Calculated properties

Q: What does harmonic transition-state theory on rev-vdW-DF2 give for the reaction MoH2(EtCp)2* → MoH2(EtCp)* + (EtCp)* on Mo(110) precovered with 1.7 (EtCp) per nm² (1.75 nm² cell) (remark: this method missed its lab check on clean surfaces' barriers; only an estimate, as no saddle converged; may be too fast, as any rise to the separated fragments isn't counted)?
A: The log10 of the reaction probability per collision from the gas (300 °C, if the layer doesn't block it) is 0.0.